DFT results

1. rhombohedral lanthanum aluminium oxide, point defect V_O, net spin 0 μB at charge +2 and 1 μB at charge +1: DD-r²SCAN mass-weighted displacement ΔQ between charge states +2 and +1 2.69 amu^½ Å, largest atomic displacement between the +2 and +1 charge states 0.14 angstrom